First-principles data

r2SCAN predicts that Ba4Rh3C5 (C2/m) has a theoretical band gap of 0.00 eV.

HSE06 gives CsLaSe₂ (R-3m, rhombohedral) a theoretical band gap of 2.94 eV.

HSE06+D3 gives NbI₂Cl₂ (Immm, orthorhombic) a theoretical band gap of 1.85 eV.

HSE06 predicts that monoclinic InNbO₄ has a theoretical band gap of 4.84 eV.

r2SCAN gives ordered Sn₀.₅Ge₀.₅O₂ (I4₁md, tetragonal) a theoretical band gap of 1.92 eV.

HSE06 predicts that CuAlTeSe (Cc, monoclinic) has a theoretical band gap of 2.17 eV.

HSE06 gives BaMg₅O₆ (C2/m, monoclinic) a theoretical band gap of 4.92 eV.

HSE06 predicts that Al₂CS (P-3m1, trigonal) has a theoretical band gap of 3.40 eV.